DFT results

Task: estimate the DFT-HSE06 result for a (10-10)-oriented surface of trigonal RuRh (P-3m1, no. 164) (slab thickness = 9.3 Å).
Answer: calculated electronic band gap 0.0 eV

Task: estimate the DFT-HSE06 result for the (11-20) surface of HgGe2S2 (R-3m) (3.6 Å film).
Answer: calculated electronic band gap 0.8 eV

Q: What does DFT-HSE06 give for a (1 0 1)-oriented surface of tetragonal CaSc4Zn5 (P4/mmm, no. 123) (slab thickness = 6.6 Å)?
A: The calculated electronic band gap is 0.0 eV.

Task: estimate the PBEsol+DMFT result for tetragonal W2Cr (I4/mmm, no. 139).
Answer: calculated electronic band gap 0.0 eV

Task: estimate the r2SCAN+SOC result for rhombohedral IrF3 (R-3c, no. 167).
Answer: calculated electronic band gap 1.5 eV

Task: estimate the DFT-PBEsol result for a (1 0 0)-oriented surface of tetragonal BaMgPt2Al (I-4m2, no. 119) (slab thickness = 4.3 Å).
Answer: calculated electronic band gap 0.0 eV

Q: What does AM05 give for rhombohedral Ba3La4O9 (R3, no. 146)?
A: The calculated electronic band gap is 3.1 eV.

Task: estimate the DFT-r2SCAN result for a (0 0 1)-oriented surface of orthorhombic LaPtAl (Pnma, no. 62) (slab thickness = 11.7 Å).
Answer: calculated electronic band gap 0.0 eV